{"compound": "WReCoB2", "space_group": "No. 44", "system": "spin-orbit: if heavy", "method": "the Boltzmann equation for a metal (r²SCAN, scaled by Ziman's formula, with PBEsol's spin-orbit correction)", "phonon-limited resistivity at 77 K by Ziman's formula in r2SCAN, with any correction for spin-orbit coupling [μΩ cm]": 4.49}
{"compound": "zinc-blende MnTe(110) slab", "method": "DFT (r2SCAN)", "surface energy [J/m²]": 0.40}
{"compound": "cubic perovskite SrFeO3", "system": "double counting: following, bands: pbesol, kelvin: 600", "method": "PBEsol+DMFT at 600 K, paramagnetic, with an assumed rate for phonons", "paramagnet's resistivity at 600 K by DMFT [μΩ cm]": 460, "paramagnet's Seebeck coefficient at 600 K by DMFT [μV/K]": -3}
{"compound": "CaRh2O4", "space_group": "No. 62", "method": "DD-RSH-CAM with spin-orbit coupling", "computed excess of the least direct gap over the band gap by DD-RSH-CAM [eV]": 0.02}
{"compound": "Sc5Zr3N8", "space_group": "R-3m", "method": "DFT (r2SCAN)", "London penetration depth without defects in r2SCAN, with any correction for spin-orbit coupling [nm]": 39, "coherence length without defects in r2SCAN, with any correction for spin-orbit coupling [nm]": 2010, "product of λ and the phonons' mean square energy in r2SCAN, with any correction for spin-orbit coupling [meV²]": 912, "logarithmic mean energy of the phonons that couple in r2SCAN, with any correction for spin-orbit coupling [meV]": 43.4}
{"compound": "ErZn2", "space_group": "No. 74", "method": "DFT (r2SCAN)", "ratio of the second-greatest to the greatest of the three principal plasma energies": 0.83, "share of sunlight that a flat surface absorbs [%]": 37, "transmittance of daylight through a film 200 nm thick [%]": 0.00, "plasmonic quality −ε1/ε2 at 555 nm": 0.53, "reflectance at 555 nm [%]": 55, "contrast of the reflectance between polarisations at 555 nm [points]": 21}
{"compound": "Ba2MgSn6", "space_group": "P-3m1", "method": "DFT (r2SCAN)", "net moment [μB per atom]": 0.00}
{"compound": "Li2Ni3AlO6", "space_group": "No. 5", "method": "r²SCAN+U", "free path beyond which half of the heat is carried at 300 K by the Boltzmann equation in r2SCAN+U [nm]": 48.2, "share of the heat-carrying phonons' scattering that is by four-phonon collisions at 300 K by the Boltzmann equation in r2SCAN+U [%]": 8.0}
{"compound": "Zn3Hf2O7", "space_group": "No. 36", "method": "DFT (r2SCAN)", "computed band gap [eV]": 3.29}
{"compound": "ScPaSe4", "space_group": "R-3m", "method": "r²SCANh", "net moment [μB per atom]": 0.00}
{"compound": "HgIn2S4 thiospinel(311) slab", "method": "r²SCAN+rVV10", "surface energy [J/m²]": 0.63}
{"compound": "La2GeH2", "space_group": "No. 164", "system": "temperature: 300", "method": "Boltzmann equation in r²SCAN", "remark": "without scattering by electrons", "mean lattice thermal conductivity in r2SCAN at 300 K [W/(m K)]": 5.61, "lattice thermal conductivity in its worst direction at 300 K by the Boltzmann equation in r2SCAN [W/(m K)]": 4.99, "ratio of the best direction's lattice thermal conductivity to the worst's at 300 K by the Boltzmann equation in r2SCAN": 1.19}
{"compound": "SrCu3Sn4O12", "space_group": "No. 204", "system": "temperature: 300", "method": "Boltzmann equation in the hybrid HSE06", "mean width of the phonons, as a share of their frequency, at 300 K by the Boltzmann equation in HSE06 [%]": 1.09}
{"compound": "ilmenite FeTiO3", "method": "DFT (r2SCAN)", "free path beyond which half of the heat is carried at 300 K by the Boltzmann equation in r2SCAN [nm]": 16.6, "share of the heat-carrying phonons' scattering that is by four-phonon collisions at 300 K by the Boltzmann equation in r2SCAN [%]": 4.1}
{"compound": "ZnZr4N3", "space_group": "No. 194", "method": "DFT (r2SCAN)", "net moment [μB per atom]": 0.00}
{"compound": "Y2CuAl3", "space_group": "No. 166", "system": "spin-orbit: if heavy", "method": "r²SCAN with the coupling to phonons", "Sommerfeld coefficient γ in r2SCAN, with any correction for spin-orbit coupling [mJ/(mol K²)]": 10.85}
{"compound": "In2SbP", "space_group": "No. 122", "method": "DFT (r2SCAN)", "density [g/cm³]": 5.28, "energy above competing phases [meV/atom]": 26, "cohesive energy [eV/atom]": 2.97}
{"compound": "HfMoO4", "space_group": "No. 12", "method": "DFT (r2SCAN)", "energy of formation [eV per atom]": -2.83}
{"compound": "Hf3TaAl2C2", "space_group": "No. 156", "method": "anisotropic Eliashberg theory in r²SCAN", "superconducting temperature by anisotropic Eliashberg theory in r2SCAN [K]": 0.2}
{"compound": "CuGePS", "space_group": "Pca21", "system": "temperature: 600, bands: hse06, carriers: electrons, doping: 19", "method": "r²SCAN's bands fitted to HSE06's (with spin-orbit coupling)", "band gap of the bands used, in HSE06 with spin-orbit coupling [eV]": 1.26}
{"compound": "Hg2SeS", "space_group": "No. 115", "method": "G₀W₀@r²SCAN", "narrowing of the bands at the Fermi level by G0W0 from r2SCAN [%]": -14, "occupied bandwidth by G0W0 from r2SCAN [eV]": 7.77, "quasiparticle weight Z at the Fermi level by G0W0 from r2SCAN": 0.677}
{"compound": "Nd3Ga5SiO14", "space_group": "No. 143", "method": "DFT (r2SCAN)", "electronic permittivity by r2SCAN": 3.71}
{"compound": "Li7TaO6", "space_group": "No. 146", "method": "DD-RSH-CAM with spin-orbit coupling", "computed band gap [eV]": 8.12}
{"compound": "rock-salt ZrAs", "method": "isotropic Eliashberg theory in PBEsol", "superconducting temperature by isotropic Eliashberg theory [K]": 5.1}